PdAg2Se [Cmcm, No. 63] was studied in PBEsol, where its frequency of the lowest Γ-point optical mode (negative values denote imaginary frequencies) equals -44.00 cm-1.